Calculated properties

compound & symmetry & case & theory & remark & result \\
\hline
bare monoclinic HfO2(-111) & - & Cl atom (bonded to 2 Hf of the surface) of reacted SiH3Cl (split into SiH3 (on O) and Cl (on Hf)), coverage 0.76 per nm² & HSE06 ΔSCF on r²SCAN+rVV10 geometries & its lab check passed, but had no case like this; other products may be lower & Cl 2p3/2 core ionization energy (relative to the vacuum level of the surface with no adsorbate, calibrated using one experimental peak) 203.41 eV \\
Si(100)(2×1) with two H atoms per dimer (one on each Si) & - & etch step (*Si)2(*SiH)SiH + H(g) → (*Si)(*SiH)SiH2 + *Si• (H• breaking the Si-Si back bond; biaxially strained by -2%), in-plane cell area of 1.14 nm² & r²SCAN+rVV10 & its k-points omit Γ, so the gap may be too wide & highest occupied level of the slab relative to the vacuum level before reaction -5.05 eV; lowest unoccupied level of the slab relative to the vacuum level before reaction -3.39 eV \\
WC & P-6m2 & Sb dissolved, rich limits from the elemental reference phases or the onset of spontaneous vacancy formation, neglecting secondary compound phases & DFT-r2SCAN & this method missed its lab check & W-rich equilibrium activation enthalpy of diffusion via V_W, with its most stable site as the zero of energy 9.93 eV; activation energy for C-vacancy-mediated diffusion at equilibrium under W-rich conditions, referenced to the most stable site 8.19 eV; activation energy for W-vacancy-mediated diffusion at equilibrium under C-rich conditions, referenced to the most stable site 9.47 eV; C-rich equilibrium activation enthalpy of diffusion via V_C, with its most stable site as the zero of energy 9.58 eV \\
polar Pca2₁ phase of HfO2 with 9.38 cat.% Sc and 9.38 cat.% V & - & fully relaxed, single Hf26Sc3V3O64 SQS & r²SCAN+rVV10 & not checked against measurements & mean electronic dielectric constant 5.09 \\
4H-SiC & - & complex formed by interstitial C and a C-on-Si antisite defect, 4H polytype, charge -1, spin 1/2, on the quasi-cubic site of Si, about Cs symmetry, nucleus: C with 1 C at 1.51 Å and 3 Si at 1.83 to 1.94 Å, 1.51 Å from the atom with the most spin & PBEsol on HSE06 geometries & - & ¹³C isotropic hyperfine parameter a_iso -16.0 MHz; anisotropic ¹³C HFC A_aniso (A∥ = A_iso + 2A_aniso) 2.86 MHz; integrated spin magnetization in the atom's Voronoi volume 0.036 electrons \\
wurtzite GaN & P63mc & complex formed by interstitial F and substitutional Mn on the Ga site, charge +1, spin 1, about Cs symmetry, nucleus: N with 1 Mn at 1.90 Å and 3 Ga at 1.97 to 2.10 Å, 1.9 Å from the atom with the most spin, mean of 2 alike & DFT-HSE06 & may be spin-contaminated & a_iso(¹⁴N) -3.77 MHz; nitrogen-14 anisotropic hyperfine parameter (A∥ − a)/2 -5.18 MHz; ¹⁴N NQCC 2.66 MHz; quadrupole asymmetry parameter 0.75; integrated spin magnetization in the atom's Voronoi volume -0.209 electrons; s-projected spin magnetization within the atom's PAW sphere -0.006 electrons \\
In-Ga-Zn oxide (amorphous, 4:2:3 metal atomic ratio) & - & H atom (neighbours Ga at 1.56 Å (which has 3 O); nearest O at 2.94 and 2.96 Å) at an O vacancy holding one H (charge -1; as H on metal; the missing O was bonded to 1 In, 1 Ga and 1 Zn; nearest metals Ga at 1.8 Å, Zn at 2.5 Å, In at 2.6 Å, Zn at 3.0 Å and In at 3.5 Å) & DFT-r2SCAN & such values missed their lab check, which had only other elements; a learned potential made the glass; it may ionize in a larger cell; metals trap two of the electrons, and in HSE06 such forms are almost never as stable as charge +1 & ²H quadrupole coupling constant C_Q 0.077 MHz; η (EFG) 0.07 \\
non-crystalline In-Ga oxide of metal composition In:Ga = 1:5 & - & Ga atom (bonded to 5 O at 1.87 to 1.99 Å), pristine, quenched model 4 & DFT-r2SCAN & such values missed their lab check; a learned potential made the glass & gallium-71 quadrupolar coupling C_Q 9.6 MHz; η (EFG) 0.62 \\
gaseous YH(OEt)2 & - & name: diethoxohydridoyttrium & binary-encounter-Bethe (BEB) theory on G0W0 levels//ωB97X-D3(BJ) & not checked against measurements & total ionisation cross section σ_ion for 70 eV electrons 20.9 Å²; total ionisation cross section σ_ion for 100 eV electrons 20.4 Å²; total ionisation cross section σ_ion for 200 eV electrons 16.3 Å²; total ionisation cross section σ_ion for 500 eV electrons 9.65 Å²; total ionisation cross section σ_ion for 1000 eV electrons 5.86 Å² \\
reaction Al(N(CH3)2)* + H* → Al* + HN(CH3)2* on Al/Cu-terminated η2-CuAl(001) (axes b < c < a) & - & - & harmonic transition-state theory on rev-vdW-DF2 & this method missed its lab check on barriers; the saddle is only one stage's, and another may be higher; a lower path, on which other bonds change too, may exist; DFT didn't follow the whole path & lg(kf/s⁻¹) at 200 °C, site-normalised, unit coverages -2.6; lg(kf/s⁻¹) at 300 °C, site-normalised, unit coverages 0.3; lg(kf/s⁻¹) at 400 °C, site-normalised, unit coverages 2.4; log10(k_rev/s⁻¹) at 300 °C, per site at unit coverages 3.1 \\
h-BN & P63/mmc & Mg on B's site next to Mg on B's site, at the measured lattice, charge -2, atom: Mg with 4 N at 1.92 to 2.15 Å, part of the defect & r²SCAN ΔSCF & such values missed their lab check, which had only other elements; the frozen core may make Mg's shifts 10 to 20% too large & Mg 2p XPS chemical shift vs. Mg on the B site (q = -1) 0.23 eV; initial-state term of ΔEB(Mg 2p) (reference: Mg on the B site, defect charge -1) 0.30 eV; Mg 2p XPS shift due to final-state effects (referenced to magnesium substituting for boron in the -1 charge state) -0.07 eV \\
the gas-phase dissociation W(CO)5(SMe2) → W(CO)4(SMe2) + CO & - & - & B2GP-PLYP-D3(BJ)//ωB97X-D3(BJ) & not checked against measurements & dissociation energy at 0 K 1.90 eV \\
diffusion of the pair of substitutional Mn and a vacancy on Si sites along the (114)[1-10] symmetric tilt grain boundary in C11b MoSi2 & - & - & DFT-r2SCAN & not checked against measurements & defect formation energy at the boundary minus that of the same defect in bulk MoSi2 -3.47 eV \\
unmodified RuO2 (110) surface & - & ordered monolayer of the carboxylic acid C7H6O2 (R-COOH → RCOO* + H*, R = phenyl, H* on a surface anion), 5.1 molecules per square nanometre, with 2 in the computational cell & optB88-vdW on rev-vdW-DF2 geometries & this kind of calculation missed its lab check; r2SCAN+rVV10's magnetism here may be an artefact; such changes were mostly too negative; noisy by about 0.05 eV; not every molecule is bonded to the surface; protons moved, so the layer isn't quite the equation's product; without spin, though the layer may be magnetic & change in work function after coating (Δφ) -1.71 eV \\
Cu & Fm-3m & Bi impurity on the (100) surface, substitutional Bi on a mid-terrace top-layer Cu site of unreconstructed vicinal (9 -1 1), 11.4 Å wide terraces, one Bi every 7.6 Å along the [011] step direction & DFT-PBEsol & - & height relative to the unrelaxed terrace 0.78 Å; closest Bi-Cu contact 2.70 Å \\
single Mo atom adsorbed at an A-type, square-microfaceted step of Pd(111) & - & - & transition-state theory on RPBE with PBEsol's prefactor & the same calculation in r2SCAN+rVV10 missed its lab check on barriers; the adatom is metastable, as it's lower once it enters or rearranges the surface; functionals disagree on its spin; the slab's magnetism may be an artefact & jump rate per path parallel to the step at its foot, 25 °C 0.16 s⁻¹; jump rate per path parallel to the step at its foot, 100 °C 78 s⁻¹; jump rate per path parallel to the step at its foot, 250 °C 94000 s⁻¹; jump rate per path parallel to the step at its foot, 400 °C 4.8e+06 s⁻¹ \\